First-principles data

At the PET-OMat-S (machine-learned potential) level, Mn3Fe4 [I4/mmm] shows a lowest optical phonon at the zone centre (negative if imaginary) of 121.5 cm⁻¹.
At the GGA-PBEsol level, Zr2TaRh [P4/mmm] shows a lowest optical phonon at the zone centre (negative if imaginary) of 109.2 cm⁻¹.
According to GGA-PBEsol, Ta6VFe [I4/mmm] has a lowest optical phonon at the zone centre (negative if imaginary) of 102.4 cm⁻¹.
At the GGA-PBEsol level, Ti2TaBi [P4/mmm] shows a lowest optical phonon at the zone centre (negative if imaginary) of 102.1 cm⁻¹.
At the PET-OMat-S (machine-learned potential) level, Hf5MoN6 [P-62m] shows a lowest optical phonon at the zone centre (negative if imaginary) of 119.5 cm⁻¹.
At the Stillinger-Weber (force field) level, Hg2ZnSeTe2 [Cm] shows a lowest optical phonon at the zone centre (negative if imaginary) of 50.18 cm⁻¹.
According to GGA-PBEsol, TiIn2 [Cmmm] has a lowest optical phonon at the zone centre (negative if imaginary) of 93.70 cm⁻¹.
At the GGA-PBEsol level, Fe3Co2Pd [P4/mmm] shows a lowest optical phonon at the zone centre (negative if imaginary) of 99.33 cm⁻¹.
According to SevenNet-0 (machine-learned potential), Mg5Pd [P4/mmm] has a lowest optical phonon at the zone centre (negative if imaginary) of 69.73 cm⁻¹.
According to MACE-MPA-0 (machine-learned potential), In3P2As [Pmn2_1] has a lowest optical phonon at the zone centre (negative if imaginary) of 42.86 cm⁻¹.
According to PET-OMat-S (machine-learned potential), Sc2SbBi [Pbcm] has a lowest optical phonon at the zone centre (negative if imaginary) of 46.58 cm⁻¹.
At the EAM (force field) level, Fe4PdNi5 [Pmmm] shows a lowest optical phonon at the zone centre (negative if imaginary) of 37.09 cm⁻¹.
At the GGA-PBEsol level, Pd4CuAl3 [P4/mmm] shows a lowest optical phonon at the zone centre (negative if imaginary) of 77.86 cm⁻¹.
According to GGA-PBEsol, Mg2Ag2In [P4/mbm] has a lowest optical phonon at the zone centre (negative if imaginary) of 42.95 cm⁻¹.
At the GGA-PBEsol level, Pb6S5 [C2/m] shows a lowest optical phonon at the zone centre (negative if imaginary) of 31.22 cm⁻¹.
According to GGA-PBEsol, V3C [Cmcm] has a lowest optical phonon at the zone centre (negative if imaginary) of 201.1 cm⁻¹.